We ran r2SCAN on BiCo2O6 in P-31m and found that its density is 7.43 g/cm³, its energy above competing phases is 15 meV/atom, its cohesive energy is 4.30 eV/atom and its states at Fermi level is 0.56 per eV per atom. We ran r2SCAN on BeGe5Sb2 in P-4m2 and found that its density is 5.31 g/cm³, its energy above competing phases is 12 meV/atom, its cohesive energy is 3.53 eV/atom and its states at Fermi level is 0.00 per eV per atom.